Computed values

| Compound | Case | Theory | Remark | Equilibrium charge state for E_F = E_VBM of a-InGaZnO₄ [e] | Thermodynamically stable charge state for E_F at the a-InGaZnO₄ CBM [e] |
|---|---|---|---|---|---|
| an O vacancy with added SH near the interface of amorphous SiO2 on amorphous InGaZnO4 | 1.3 Å into the amorphous InGaZnO4 from interface 1 | HISS | one site in one model; shallow levels aren't counted; the passivant doesn't stay bonded at the defect; includes a wider rearrangement of the stack; a more oxidized form may be more stable | 6 | 1 |